formula  case  theory  remark  vertical ionization energy [eV]  adiabatic ionization energy [eV]  vertical electron affinity [eV]  adiabatic electron affinity [eV]  anion vertical detachment energy [eV]
gaseous TaCl2(NMe2)  name: dichloro(dimethylamido)tantalum  CCSD(T)//ωB97X-D3(BJ)  not checked against measurements; a ground state's spin is unsure  6.54  6.48  0.53  0.95  1.16